Simulation summary

NbVO5 (Pmc2_1, orthorhombic); DFT-PBE (remark: doubtful); hole effective mass mh* harmonically averaged over directions 3.693 m_e
Cs2SiF6 (Fm-3m, cubic), (110) surface plane, 12.5 Å slab; DFT-PBEsol; surface energy σ 0.15 J/m^2
Zr2Rh (I4/mcm, tetragonal), (101) surface plane, 4.2 Å slab; DFT-PBEsol; electronic density of states near the Fermi level (within about 0.2 eV) 1.241 states/eV per atom
La2In9Ga3 (Cm, monoclinic); DFT-PBEsol; D_calc 7.321 g/cm3; average distance from each atom to its closest neighbor 2.808 Å; length of lattice vector a 9.129 Å; unit cell dimension b 9.047 Å; unit cell dimension c 8.350 Å; angle between the a and c axes of the conventional cell 90.41 °
SnGeO4 (Cmmm), (010) surface, 13.1 Å film; DFT-PBEsol; average distance from each atom to its closest neighbor 1.932 Å; extent of the slab's atomic coordinates along the surface normal 12.46 Å; shortest interatomic distance 1.849 Å
Pd4ZnAl (Pmn2_1, orthorhombic), (100) surface plane, 8.1 Å slab; DFT-PBEsol; WF 4.74 eV
Ga2PSb (Pmn2_1, orthorhombic), (100) surface plane, 8.3 Å slab; DFT-PBE; E_vac − E_CBM 3.83 eV
WSn3O8 (Pmmm); DFT-PBEsol; formation energy from the elements -1.74 eV/atom
Bi3SbTe6 (Cm, monoclinic), two-dimensional crystal, 3L; PBEsol+D3; effective mass of electrons 0.08 m_e
Si3CGe2 (I-4m2, tetragonal), neutral Si on the Ge site (SiGe), 30-site supercell, all Δμ = 0 relative to the elemental phases; DFT-PBEsol; energy of formation -0.42 eV
TlGaTeSe (Ima2, orthorhombic); DFT-r2SCAN; formation energy from the elements -0.56 eV/atom
Sn4Se5S3 (Cm, monoclinic), two-dimensional crystal, 3L; PBE+D3(BJ) (remark: doubtful); E_vac − E_CBM 5.25 eV